Computed values

Crystal & Symmetry & Functional & Remark & BeHg$_3$Te$_4$–BeHg$_3$S$_4$ mixing energy (Amm2 endmembers as reference) [meV per atom] \\
\hline
orthorhombic BeHg$_3$Te$_2$S$_2$ & Amm2, No. 38 & PET-OMat-S (machine-learned potential) & doubtful: the cell and its end members may not have kept one structure & 47.34 \\